| Compound | Space group | Case | Method | Result |
|---|---|---|---|---|
| tetragonal PdZnAl₄ | I422 | - | PET-OMat-S (machine-learned potential) | G_H 19.04 GPa; Young's modulus (Voigt–Reuss–Hill average) 53.53 GPa; elastic stiffness constant C11 129.9 GPa; elastic stiffness constant C12 82.54 GPa; elastic stiffness constant C13 69.44 GPa; elastic stiffness constant C33 151.8 GPa |
| MnVO4 | Pmn21 | (100) surface, 5.7 Å film | DFT-PBE | E_surf 0.5 J/m² |